DFT results

Within DFT (LDA), the (100) surface of TiMo6 (Fmmm) (7.8 Å film) is found to have a density of states within about 0.2 eV of the Fermi level of 0.997 states/eV per atom.

Within DFT (LDA), a (001) film of AgRu₅Y₆ (slab thickness ca. 7 Å, Miller indices {110} in the underlying cubic lattice, Rh substitution at the outermost Ru positions) (remark: doubtful) is found to have a density of states within about 0.2 eV of the Fermi level of 0.640 states/eV per atom.

The (0001) face of SnGa₂Co₂ (P-3m1) (9.7 Å slab) was studied in DFT (r2SCAN), where its density of states within about 0.2 eV of the Fermi level equals 0.706 states/eV per atom.

Ti6CoSe2 (P-62m) was studied in hybrid DFT (HSE06), where its density of states within about 0.2 eV of the Fermi level equals 0.451 states/eV per atom.

The (100) face of Ni₅ZrB₂ (Immm) (8.4 Å slab) was studied in vdW-DF3-opt2, where its density of states within about 0.2 eV of the Fermi level equals 0.530 states/eV per atom.

A (100) film of AlScGe (thickness: approx. 8 Å, indexing: ordered cell, substitution: Ga for outermost Al) was studied in WC, where its density of states within about 0.2 eV of the Fermi level equals 0.500 states/eV per atom.

The (100) face of Ni₂PtW (I-4m2) (5.5 Å slab) was studied in DFT (r2SCAN), where its density of states within about 0.2 eV of the Fermi level equals 0.967 states/eV per atom.

The (101) face of CuAg₄ (I4/m) (10.0 Å slab) was studied in r²SCAN+SOC (remark: doubtful), where its density of states within about 0.2 eV of the Fermi level equals 0.319 states/eV per atom.